Computed values

## amorphous In-Ga-Zn oxide (In:Ga:Zn = 1:1:2), Zn atom (bonded to 3 O; to 4 O without the defect; 1.84 Å from the defect) at an O vacancy (charge 0; the missing O was bonded to 1 In and 2 Zn; nearest metals In at 1.8 Å, Zn at 1.8 Å, Zn at 2.2 Å, Zn at 2.8 Å and In at 3.4 Å)
HSE06 on r²SCAN geometries results
remark: such values missed their lab check; a learned potential made the glass
quadrupole coupling C_Q of ⁶⁷Zn: 25.2 MHz

## low-density amorphous InGaZnO4 (4.75 g/cm³), Zn atom (bonded to 4 O; 3.62 Å from the defect) at an O vacancy (charge 0; the missing O was bonded to 2 In and 1 Zn; nearest metals In at 2.1 Å, In at 2.2 Å, Zn at 2.5 Å, Zn at 2.8 Å and Zn at 3.6 Å)
LAK on r²SCAN geometries results
remark: such values missed their lab check; a learned potential made the glass
quadrupole coupling C_Q of ⁶⁷Zn: 15.6 MHz

## amorphous InZnO_x (In/Zn = 1/2), Zn atom (bonded to 4 O; 2.52 Å from the defect) at interstitial H (charge -1; as a hydroxyl; nearest metals Zn at 2.5 Å, Zn at 2.5 Å, Zn at 2.7 Å, In at 2.9 Å and Zn at 3.1 Å)
r2SCAN results
remark: such values missed their lab check; a learned potential made the glass; it may ionize in a larger cell; metals trap two of the electrons, and in HSE06 such forms are almost never as stable as charge +1; includes a lasting rearrangement of the glass
quadrupole coupling C_Q of ⁶⁷Zn: 13.0 MHz
field-gradient asymmetry η: 0.87

## amorphous 1:3:6 indium-gallium-zinc oxide, Zn atom (bonded to 4 O; 3.87 Å from the defect) at an O vacancy (charge 0; the missing O was bonded to 1 In, 2 Ga and 1 Zn; nearest metals Ga at 1.7 Å, Ga at 1.7 Å, Zn at 1.8 Å, In at 2.7 Å and Ga at 3.2 Å)
LAK on r²SCAN geometries results
remark: such values missed their lab check; a learned potential made the glass
quadrupole coupling C_Q of ⁶⁷Zn: 23.3 MHz

## amorphous 4:2:3 indium-gallium-zinc oxide, Zn atom (bonded to 4 O at 1.86 to 2.13 Å), quenched sample no. 6, free of defects
HSE06 on r²SCAN geometries results
remark: such values missed their lab check; a learned potential made the glass
quadrupole coupling C_Q of ⁶⁷Zn: 30.9 MHz

## amorphous InZnO_x (In/Zn = 1/3), Zn atom (bonded to 4 O; 3.98 Å from the defect) at interstitial H (charge -1; as H on metal; nearest metals Zn at 1.6 Å, Zn at 1.8 Å, Zn at 1.8 Å, Zn at 2.5 Å and Zn at 3.3 Å)
r2SCAN results
remark: such values missed their lab check; a learned potential made the glass; usually not the lowest form at this charge
quadrupole coupling C_Q of ⁶⁷Zn: 23.4 MHz
field-gradient asymmetry η: 0.27

## amorphous In-Ga-Zn oxide (In:Ga:Zn = 2:1:2), Zn atom (bonded to 4 O at 1.98 to 2.03 Å), defect-free, quenched sample 2
r²SCAN with semicore states results
remark: such values missed their lab check; a learned potential made the glass
quadrupole coupling C_Q of ⁶⁷Zn: 36.9 MHz

## amorphous GaZnO_x (Ga/Zn = 1/1), Zn atom (bonded to 4 O; 3.55 Å from the defect) at an O vacancy (charge +2; the missing O was bonded to 1 Ga and 3 Zn; nearest metals Ga at 2.1 Å, Zn at 2.2 Å, Zn at 2.2 Å, Zn at 2.2 Å and Ga at 3.0 Å)
LAK on r²SCAN geometries results
remark: such values missed their lab check; a learned potential made the glass; includes a lasting rearrangement of the glass
quadrupole coupling C_Q of ⁶⁷Zn: 27.9 MHz

## amorphous In-Zn oxide (In:Zn = 1:5), Zn atom (bonded to 4 O; 2.93 Å from the defect) at an O vacancy (charge +2; the missing O was bonded to 3 In; nearest metals In at 2.1 Å, In at 2.3 Å, In at 2.9 Å, Zn at 2.9 Å and Zn at 3.1 Å)
HSE06 on r²SCAN geometries results
remark: such values missed their lab check; a learned potential made the glass; includes a lasting rearrangement of the glass
quadrupole coupling C_Q of ⁶⁷Zn: -22.4 MHz

## amorphous 5:1:3 indium-gallium-zinc oxide, Zn atom (bonded to 4 O; 3.51 Å from the defect) at an O vacancy holding one H (charge -1; as H on metal; the missing O was bonded to 2 In, 1 Ga and 1 Zn; nearest metals In at 1.8 Å, In at 1.9 Å, In at 2.7 Å, In at 3.3 Å and Ga at 3.6 Å)
HSE06 on r²SCAN geometries results
remark: such values missed their lab check; a learned potential made the glass; it may ionize in a larger cell; metals trap two of the electrons, and in HSE06 such forms are almost never as stable as charge +1
quadrupole coupling C_Q of ⁶⁷Zn: 11.8 MHz

## amorphous 1:1:4 indium-gallium-zinc oxide, Zn atom (bonded to 4 O; 3.45 Å from the defect) at an O vacancy (charge 0; the missing O was bonded to 1 In, 1 Ga and 1 Zn; nearest metals In at 1.1 Å, Zn at 1.8 Å, Ga at 2.9 Å, Zn at 3.1 Å and Zn at 3.3 Å)
HSE06 on r²SCAN geometries results
remark: such values missed their lab check; a learned potential made the glass
quadrupole coupling C_Q of ⁶⁷Zn: 26.3 MHz

## amorphous 3:1:2 indium-gallium-zinc oxide, Zn atom (bonded to 4 O; to 5 O without the defect; 3.58 Å from the defect) at an O vacancy holding two H (charge 0; as two H on metals; the missing O was bonded to 1 In, 1 Ga and 2 Zn; nearest metals Zn at 1.9 Å, Ga at 1.9 Å, Zn at 2.2 Å, In at 2.8 Å and Ga at 3.4 Å)
HSE06 on r²SCAN geometries results
remark: such values missed their lab check; a learned potential made the glass
quadrupole coupling C_Q of ⁶⁷Zn: 17.4 MHz

## amorphous 5:1:6 indium-gallium-zinc oxide, Zn atom (bonded to 5 O; 3.35 Å from the defect) at interstitial H (charge -1; as H on metal; nearest metals In at 1.9 Å, Zn at 1.9 Å, Zn at 3.0 Å, In at 3.1 Å and In at 3.3 Å)
LAK on r²SCAN geometries results
remark: such values missed their lab check; a learned potential made the glass; usually not the lowest form at this charge; the sign means little, as η is near 1
quadrupole coupling C_Q of ⁶⁷Zn: -16.6 MHz

## amorphous 2:2:1 indium-gallium-zinc oxide, Zn atom (bonded to 4 O; 3.08 Å from the defect) at interstitial H (charge +1; as a hydroxyl; nearest metals Zn at 2.3 Å, Zn at 2.5 Å, In at 2.7 Å, Ga at 2.9 Å and Ga at 3.0 Å)
LAK on r²SCAN geometries results
remark: such values missed their lab check; a learned potential made the glass; includes a lasting rearrangement of the glass
quadrupole coupling C_Q of ⁶⁷Zn: -21.0 MHz

## amorphous 1:3:2 indium-gallium-zinc oxide, Zn atom (bonded to 5 O; to 6 O without the defect; 2.10 Å from the defect) at an O vacancy holding two H (charge +2; as one H on metal and a hydroxyl; the missing O was bonded to 1 Ga and 3 Zn; nearest metals Ga at 1.7 Å, Zn at 2.1 Å, Zn at 2.2 Å, Zn at 2.7 Å and Ga at 3.0 Å)
HSE06 on r²SCAN geometries results
remark: such values missed their lab check; a learned potential made the glass; includes a lasting rearrangement of the glass
quadrupole coupling C_Q of ⁶⁷Zn: 18.0 MHz

## amorphous InZnO_x (In/Zn = 1/1), Zn atom (bonded to 4 O; 3.70 Å from the defect) at interstitial H (charge -1; as a hydroxyl; nearest metals Zn at 2.2 Å, Zn at 2.4 Å, In at 2.6 Å, In at 2.6 Å and In at 2.7 Å)
HSE06 on r²SCAN geometries results
remark: such values missed their lab check; a learned potential made the glass; metals trap two of the electrons, and in HSE06 such forms are almost never as stable as charge +1; includes a lasting rearrangement of the glass
quadrupole coupling C_Q of ⁶⁷Zn: 12.0 MHz

## amorphous GaZnO_x (Ga/Zn = 1/5), Zn atom (neighbours O at 1.86, 1.91 and 1.91 Å; nearest metal Zn at 2.80 Å; 2.41 Å from the defect) at an O vacancy (charge +2; the missing O was bonded to 4 Zn; nearest metals Zn at 1.9 Å, Zn at 2.4 Å, Zn at 2.7 Å, Zn at 2.8 Å and Ga at 3.1 Å)
LAK on r²SCAN geometries results
remark: such values missed their lab check; a learned potential made the glass; includes a lasting rearrangement of the glass
quadrupole coupling C_Q of ⁶⁷Zn: 55.1 MHz
field-gradient asymmetry η: 0.12

## amorphous 4:1:1 indium-gallium-zinc oxide, Zn atom (neighbours O at 1.92, 1.97, 2.03 and 2.44 Å; nearest metal Zn at 2.84 Å; 3.95 Å from the defect) at an O vacancy (charge +2; the missing O was bonded to 3 In and 1 Ga; nearest metals Ga at 1.6 Å, In at 2.1 Å, In at 2.5 Å, In at 2.8 Å and In at 3.3 Å)
HSE06 on r²SCAN geometries results
remark: such values missed their lab check; a learned potential made the glass
quadrupole coupling C_Q of ⁶⁷Zn: 37.0 MHz
field-gradient asymmetry η: 0.20

## amorphous 1:2:1 indium-gallium-zinc oxide, Zn atom (bonded to 5 O at 1.95 to 2.33 Å), quenched sample no. 1, free of defects
r²SCAN with semicore states results
remark: such values missed their lab check; a learned potential made the glass
quadrupole coupling C_Q of ⁶⁷Zn: 14.9 MHz

## amorphous 2:1:1 indium-gallium-zinc oxide, Zn atom (bonded to 4 O at 1.94 to 2.11 Å), quenched sample no. 1, free of defects
r²SCAN with semicore states results
remark: such values missed their lab check; a learned potential made the glass
quadrupole coupling C_Q of ⁶⁷Zn: 33.3 MHz

## amorphous GaZnO_x (Ga/Zn = 1/2), Zn atom (bonded to 4 O; 3.04 Å from the defect) at an O vacancy holding one H (charge +1; as H on metal; the missing O was bonded to 1 Ga and 3 Zn; nearest metals Ga at 1.8 Å, Zn at 1.9 Å, Zn at 2.4 Å, Zn at 3.0 Å and Zn at 3.2 Å)
HSE06 on r²SCAN geometries results
remark: such values missed their lab check; a learned potential made the glass
quadrupole coupling C_Q of ⁶⁷Zn: -28.0 MHz

## amorphous 2:1:3 indium-gallium-zinc oxide, Zn atom (bonded to 5 O; to 4 O without the defect; 3.70 Å from the defect) at an O vacancy (charge 0; the missing O was bonded to 1 In and 2 Zn; nearest metals In at 1.2 Å, Zn at 2.3 Å, Zn at 2.4 Å, In at 3.0 Å and Zn at 3.1 Å)
HSE06 on r²SCAN geometries results
remark: such values missed their lab check; a learned potential made the glass; includes a lasting rearrangement of the glass; the sign means little, as η is near 1
quadrupole coupling C_Q of ⁶⁷Zn: -26.6 MHz